DFT results

Task: estimate the DFT-r2SCAN result for MnSiP (space group C2/m).
Answer: E_f -0.29 eV atom⁻¹

Task: estimate the DFT-r2SCAN result for NaHgBi (space group F-43m).
Answer: E_f -0.28 eV atom⁻¹